First-principles data

Task: estimate the transition-state theory on ωB97M-V//r2SCAN+rVV10 result for the reaction O-Hf(C5H5)(NMe2)2* + H2 → O-HfH(C5H5)(NMe2)* + HNMe2 (co-reactant's ligand exchange; following O-H* + HfCp(NMe2)3 → O-Hf(C5H5)(NMe2)2* + HNMe2; the grafted Hf is bonded to one O of the surface) on α-cristobalite SiO2(101) surface with a single-silanol density of 4.9 nm⁻² (1.63 nm² cell) (remark: r2SCAN+rVV10 missed its lab check on barriers; a lower path may exist).
Answer: base-10 logarithm of the per-site rate (s⁻¹, per free site) of barrier crossing from the gas at 1 Torr and 100 °C -11.4, base-10 logarithm of the per-site rate (s⁻¹, per free site) of barrier crossing from the gas at 1 Torr and 200 °C -8.1, base-10 logarithm of the per-site rate (s⁻¹, per free site) of barrier crossing from the gas at 1 Torr and 300 °C -6.0 and base-10 logarithm of the per-site rate (s⁻¹, per free site) of barrier crossing from the gas at 1 Torr and 400 °C -4.5

Task: estimate the transition-state theory on ωB97M-V//r2SCAN+rVV10 result for the etch step (*Si)3SiH + CF2(g) → (*Si)2SiH-CF2-*Si (CF2 inserting into the Si-Si back bond) on Si(111), with one H on each top Si atom (1.15 nm² cell) (remark: r2SCAN+rVV10 missed its lab check on barriers).
Answer: log10 of the rate per empty site in s⁻¹ for gas-phase reactant at 1 Torr crossing the barrier at 25 °C -14.4, log10 of the rate per empty site in s⁻¹ for gas-phase reactant at 1 Torr crossing the barrier at 250 °C -7.8, log10 of the rate per empty site in s⁻¹ for gas-phase reactant at 1 Torr crossing the barrier at 600 °C -4.2 and log10 of the first-order rate constant in s⁻¹ for reaction of the adsorbed reactant at 25 °C -6.1

Q: What does transition-state theory on r2SCAN+rVV10 give for the etch step (*Si)2(*SiCl)GeCl + HCl(g) → (*Si)2GeCl2 + *SiHCl (HCl breaking the Ge-Si dimer bond) on Si0.5Ge0.5(100)-2×1 capped with one Cl per dimer atom (at a site where one Ge atom starts bonded to Cl at 2.16, Si at 2.40, Si at 2.41, Si at 2.46 Å, 1.22 nm² cell) (remark: this method missed its lab check on barriers; one random arrangement of the alloy)?
A: The log10 of the rate per empty site in s⁻¹ for gas-phase reactant at 1 Torr crossing the barrier at 25 °C is -22.3, the log10 of the rate per empty site in s⁻¹ for gas-phase reactant at 1 Torr crossing the barrier at 250 °C is -11.6, the log10 of the rate per empty site in s⁻¹ for gas-phase reactant at 1 Torr crossing the barrier at 600 °C is -5.8 and the log10 of the first-order rate constant in s⁻¹ for reaction of the adsorbed reactant at 25 °C is -15.7.